Simulation summary

Crystal; Method; Remark; Separation from the next energy level [meV]
Mg-doped GaP (1.5×10¹³ cm⁻³) under +0.5% strain; VASP (r2SCAN); the next with an even envelope; 28.9